Simulation summary

Na2Zn(OH)4 [P21/c] was studied in r2SCAN, where its peak center of the strongest Raman line equals 3626 cm^-1, its percentage share of the strongest Raman line in the spectrum's area equals 22, its scattering efficiency of the strongest Raman line equals 61 ×10⁻⁹ per cm per sr, its Raman scattering efficiency integrated over the whole spectrum equals 280 ×10⁻⁹ per cm per sr and its average electronic contribution to the dielectric constant equals 2.50.
Within r2SCAN, BaSrW2O8 [I-4m2] is found to have a peak center of the strongest Raman line of 335 cm^-1, a percentage share of the strongest Raman line in the spectrum's area of 23, a scattering efficiency of the strongest Raman line of 88 ×10⁻⁹ per cm per sr, a Raman scattering efficiency integrated over the whole spectrum of 380 ×10⁻⁹ per cm per sr and an average electronic contribution to the dielectric constant of 2.91.
Within r2SCAN, CaBiGaB2O7 [Cmm2] is found to have a peak center of the strongest Raman line of 452 cm^-1, a percentage share of the strongest Raman line in the spectrum's area of 22, a scattering efficiency of the strongest Raman line of 84 ×10⁻⁹ per cm per sr, a Raman scattering efficiency integrated over the whole spectrum of 380 ×10⁻⁹ per cm per sr and an average electronic contribution to the dielectric constant of 3.91.
Within r2SCAN, Zn2SiSe4 [I-42m] is found to have a peak center of the strongest Raman line of 139 cm^-1, a percentage share of the strongest Raman line in the spectrum's area of 43, a scattering efficiency of the strongest Raman line of 840 ×10⁻⁹ per cm per sr, a Raman scattering efficiency integrated over the whole spectrum of 1900 ×10⁻⁹ per cm per sr and an average electronic contribution to the dielectric constant of 6.12.
Within r2SCAN, BaLu2O4 [Pnma] is found to have a peak center of the strongest Raman line of 293 cm^-1, a percentage share of the strongest Raman line in the spectrum's area of 13, a scattering efficiency of the strongest Raman line of 22 ×10⁻⁹ per cm per sr, a Raman scattering efficiency integrated over the whole spectrum of 170 ×10⁻⁹ per cm per sr and an average electronic contribution to the dielectric constant of 4.10.
Within r2SCAN, LaNiBi [F-43m] is found to have a peak center of the strongest Raman line of 108 cm^-1, a percentage share of the strongest Raman line in the spectrum's area of 99, a scattering efficiency of the strongest Raman line of 46000 ×10⁻⁹ per cm per sr, a Raman scattering efficiency integrated over the whole spectrum of 47000 ×10⁻⁹ per cm per sr and an average electronic contribution to the dielectric constant of 20.72.
Within r2SCAN, LaTa3O9 [C2/m] is found to have a peak center of the strongest Raman line of 59 cm^-1, a percentage share of the strongest Raman line in the spectrum's area of 26, a scattering efficiency of the strongest Raman line of 330 ×10⁻⁹ per cm per sr, a Raman scattering efficiency integrated over the whole spectrum of 1300 ×10⁻⁹ per cm per sr and an average electronic contribution to the dielectric constant of 4.82.
Ba4PdP2 [I-42d] was studied in r2SCAN+rVV10 and r2SCAN, where its peak center of the strongest Raman line equals 115 cm^-1, its percentage share of the strongest Raman line in the spectrum's area equals 43, its scattering efficiency of the strongest Raman line equals 12000 ×10⁻⁹ per cm per sr, its Raman scattering efficiency integrated over the whole spectrum equals 27000 ×10⁻⁹ per cm per sr and its average electronic contribution to the dielectric constant equals 11.10.
Within r2SCAN+rVV10 and r2SCAN, Cd4BeSe5 [I-4] is found to have a peak center of the strongest Raman line of 77 cm^-1, a percentage share of the strongest Raman line in the spectrum's area of 29, a scattering efficiency of the strongest Raman line of 640 ×10⁻⁹ per cm per sr, a Raman scattering efficiency integrated over the whole spectrum of 2200 ×10⁻⁹ per cm per sr and an average electronic contribution to the dielectric constant of 6.37.
RbZnBe3F9 [P-6c2] was studied in r2SCAN, where its peak center of the strongest Raman line equals 421 cm^-1, its percentage share of the strongest Raman line in the spectrum's area equals 22, its scattering efficiency of the strongest Raman line equals 2.4 ×10⁻⁹ per cm per sr, its Raman scattering efficiency integrated over the whole spectrum equals 11 ×10⁻⁹ per cm per sr and its average electronic contribution to the dielectric constant equals 1.88.
Ag3GeF7 [Cm] was studied in r2SCAN, where its peak center of the strongest Raman line equals 90 cm^-1, its percentage share of the strongest Raman line in the spectrum's area equals 19, its scattering efficiency of the strongest Raman line equals 63 ×10⁻⁹ per cm per sr, its Raman scattering efficiency integrated over the whole spectrum equals 330 ×10⁻⁹ per cm per sr and its average electronic contribution to the dielectric constant equals 2.90.
Within r2SCAN+rVV10 and r2SCAN, ordered Sn0.75Ge0.25S [Pm] is found to have a peak center of the strongest Raman line of 221 cm^-1, a percentage share of the strongest Raman line in the spectrum's area of 18, a scattering efficiency of the strongest Raman line of 11000 ×10⁻⁹ per cm per sr, a Raman scattering efficiency integrated over the whole spectrum of 62000 ×10⁻⁹ per cm per sr and an average electronic contribution to the dielectric constant of 12.21.
ordered CuAlTe0.5Se1.5 [C2] was studied in r2SCAN, where its peak center of the strongest Raman line equals 172 cm^-1, its percentage share of the strongest Raman line in the spectrum's area equals 38, its scattering efficiency of the strongest Raman line equals 1800 ×10⁻⁹ per cm per sr, its Raman scattering efficiency integrated over the whole spectrum equals 4700 ×10⁻⁹ per cm per sr and its average electronic contribution to the dielectric constant equals 7.42.
Within r2SCAN+rVV10 and r2SCAN, K2HgSnSe4 [I-42m] is found to have a peak center of the strongest Raman line of 190 cm^-1, a percentage share of the strongest Raman line in the spectrum's area of 54, a scattering efficiency of the strongest Raman line of 5700 ×10⁻⁹ per cm per sr, a Raman scattering efficiency integrated over the whole spectrum of 10000 ×10⁻⁹ per cm per sr and an average electronic contribution to the dielectric constant of 5.95.
Within r2SCAN, ordered Hg0.5Cd0.25Zn0.25S [I-42m] is found to have a peak center of the strongest Raman line of 296 cm^-1, a percentage share of the strongest Raman line in the spectrum's area of 23, a scattering efficiency of the strongest Raman line of 630 ×10⁻⁹ per cm per sr, a Raman scattering efficiency integrated over the whole spectrum of 2800 ×10⁻⁹ per cm per sr and an average electronic contribution to the dielectric constant of 7.25.
SrB2Se6 [Cmc21] was studied in r2SCAN+rVV10 and r2SCAN, where its peak center of the strongest Raman line equals 279 cm^-1, its percentage share of the strongest Raman line in the spectrum's area equals 36, its scattering efficiency of the strongest Raman line equals 3200 ×10⁻⁹ per cm per sr, its Raman scattering efficiency integrated over the whole spectrum equals 8700 ×10⁻⁹ per cm per sr and its average electronic contribution to the dielectric constant equals 5.65.
InGeSe3 [P-31m] was studied in r2SCAN+rVV10 and r2SCAN, where its peak center of the strongest Raman line equals 154 cm^-1, its percentage share of the strongest Raman line in the spectrum's area equals 51, its scattering efficiency of the strongest Raman line equals 6200 ×10⁻⁹ per cm per sr, its Raman scattering efficiency integrated over the whole spectrum equals 12000 ×10⁻⁹ per cm per sr and its average electronic contribution to the dielectric constant equals 8.20.
Within r2SCAN, C15 ScCo2 is found to have a peak center of the strongest Raman line of 239 cm^-1.
Tl2Zr3OF12 [R-3m] was studied in r2SCAN, where its peak center of the strongest Raman line equals 498 cm^-1, its percentage share of the strongest Raman line in the spectrum's area equals 13, its scattering efficiency of the strongest Raman line equals 24 ×10⁻⁹ per cm per sr, its Raman scattering efficiency integrated over the whole spectrum equals 190 ×10⁻⁹ per cm per sr and its average electronic contribution to the dielectric constant equals 2.96.
ordered In0.25Al0.75Sb [P-43m] was studied in r2SCAN+rVV10 and r2SCAN, where its peak center of the strongest Raman line equals 53 cm^-1, its percentage share of the strongest Raman line in the spectrum's area equals 26, its scattering efficiency of the strongest Raman line equals 1700 ×10⁻⁹ per cm per sr, its Raman scattering efficiency integrated over the whole spectrum equals 6600 ×10⁻⁹ per cm per sr and its average electronic contribution to the dielectric constant equals 11.00.
Within r2SCAN+rVV10 and r2SCAN, Ga2AlAsSe3 [Cm] is found to have a peak center of the strongest Raman line of 119 cm^-1, a percentage share of the strongest Raman line in the spectrum's area of 32, a scattering efficiency of the strongest Raman line of 1900 ×10⁻⁹ per cm per sr, a Raman scattering efficiency integrated over the whole spectrum of 6100 ×10⁻⁹ per cm per sr and an average electronic contribution to the dielectric constant of 7.32.
Within r2SCAN, LaGaOSe2 [Pca21] is found to have a peak center of the strongest Raman line of 153 cm^-1, a percentage share of the strongest Raman line in the spectrum's area of 49, a scattering efficiency of the strongest Raman line of 1600 ×10⁻⁹ per cm per sr, a Raman scattering efficiency integrated over the whole spectrum of 3300 ×10⁻⁹ per cm per sr and an average electronic contribution to the dielectric constant of 6.30.
Within r2SCAN, CsXeF7 [P213] is found to have a peak center of the strongest Raman line of 544 cm^-1, a percentage share of the strongest Raman line in the spectrum's area of 41, a scattering efficiency of the strongest Raman line of 210 ×10⁻⁹ per cm per sr, a Raman scattering efficiency integrated over the whole spectrum of 510 ×10⁻⁹ per cm per sr and an average electronic contribution to the dielectric constant of 2.43.
Ag2CdGeS4 [Pna21] was studied in r2SCAN, where its peak center of the strongest Raman line equals 357 cm^-1, its percentage share of the strongest Raman line in the spectrum's area equals 35, its scattering efficiency of the strongest Raman line equals 2800 ×10⁻⁹ per cm per sr, its Raman scattering efficiency integrated over the whole spectrum equals 7800 ×10⁻⁹ per cm per sr and its average electronic contribution to the dielectric constant equals 6.26.
Within r2SCAN+rVV10 and r2SCAN, Sr2MgAsP [Cmc21] is found to have a peak center of the strongest Raman line of 109 cm^-1, a percentage share of the strongest Raman line in the spectrum's area of 23, a scattering efficiency of the strongest Raman line of 330 ×10⁻⁹ per cm per sr, a Raman scattering efficiency integrated over the whole spectrum of 1400 ×10⁻⁹ per cm per sr and an average electronic contribution to the dielectric constant of 7.16.
Zn2Ge2AsP3 [C2] was studied in r2SCAN, where its peak center of the strongest Raman line equals 254 cm^-1, its percentage share of the strongest Raman line in the spectrum's area equals 23, its scattering efficiency of the strongest Raman line equals 2300 ×10⁻⁹ per cm per sr, its Raman scattering efficiency integrated over the whole spectrum equals 10000 ×10⁻⁹ per cm per sr and its average electronic contribution to the dielectric constant equals 11.15.
Within r2SCAN+rVV10 and r2SCAN, Te2SO7 [Pmn21] is found to have a peak center of the strongest Raman line of 433 cm^-1, a percentage share of the strongest Raman line in the spectrum's area of 13, a scattering efficiency of the strongest Raman line of 320 ×10⁻⁹ per cm per sr, a Raman scattering efficiency integrated over the whole spectrum of 2400 ×10⁻⁹ per cm per sr and an average electronic contribution to the dielectric constant of 4.10.
reidite (zirconium(IV) silicate) [I41/a] was studied in r2SCAN, where its peak center of the strongest Raman line equals 402 cm^-1, its percentage share of the strongest Raman line in the spectrum's area equals 27, its scattering efficiency of the strongest Raman line equals 75 ×10⁻⁹ per cm per sr, its Raman scattering efficiency integrated over the whole spectrum equals 280 ×10⁻⁹ per cm per sr and its average electronic contribution to the dielectric constant equals 4.23. As measured, ZrSiO4 (phase not stated) has an electronic permittivity of 3.8 (refractive index squared).
Nd(HCO2)3 [R3m] was studied in r2SCAN, where its peak center of the strongest Raman line equals 3039 cm^-1, its percentage share of the strongest Raman line in the spectrum's area equals 24, its scattering efficiency of the strongest Raman line equals 91 ×10⁻⁹ per cm per sr, its Raman scattering efficiency integrated over the whole spectrum equals 390 ×10⁻⁹ per cm per sr and its average electronic contribution to the dielectric constant equals 2.93.
Ba2ZrTiN4 [P4mm] was studied in r2SCAN, where its peak center of the strongest Raman line equals 779 cm^-1, its percentage share of the strongest Raman line in the spectrum's area equals 20, its scattering efficiency of the strongest Raman line equals 880 ×10⁻⁹ per cm per sr, its Raman scattering efficiency integrated over the whole spectrum equals 4500 ×10⁻⁹ per cm per sr and its average electronic contribution to the dielectric constant equals 7.16.
holmium dititanate pyrochlore was studied in r2SCAN, where its peak center of the strongest Raman line equals 312 cm^-1, its percentage share of the strongest Raman line in the spectrum's area equals 62, its scattering efficiency of the strongest Raman line equals 630 ×10⁻⁹ per cm per sr, its Raman scattering efficiency integrated over the whole spectrum equals 1000 ×10⁻⁹ per cm per sr and its average electronic contribution to the dielectric constant equals 5.41.
Within r2SCAN+U and r2SCAN, La2MgNiO6 [R-3] is found to have a peak center of the strongest Raman line of 702 cm^-1, a percentage share of the strongest Raman line in the spectrum's area of 37, a scattering efficiency of the strongest Raman line of 2200 ×10⁻⁹ per cm per sr, a Raman scattering efficiency integrated over the whole spectrum of 5800 ×10⁻⁹ per cm per sr and an average electronic contribution to the dielectric constant of 6.00.